{"formula": "elementary step cyclo[C(CH₂O)CHCHCHCH]* → cyclo[C(CHO)CHCHCHCH]* + H* on the Ir(100) surface", "xc": "optB88-vdW//rev-vdW-DF2", "remark": "the same calculation in rev-vdW-DF2 missed its lab check", "forward activation barrier from the adsorbed reactant [eV]": 0.74}
{"formula": "reaction Ni(Me-amd)2* → Ni(Me-amd)* + Me-amd* on Al/Ni-terminated NiAl(110) precovered with 1.8 CH3CH(CH2)CH3 per nm²", "case": "1.64 nm² cell, Me-amd: N,N'-dimethylacetamidinate", "xc": "r²SCAN+rVV10//rev-vdW-DF2", "remark": "the same calculation in rev-vdW-DF2 missed its lab check on clean surfaces' barriers", "forward activation barrier from the adsorbed reactant [eV]": 0.72, "Ea,app (from the gas-phase reactant) [eV]": -2.43}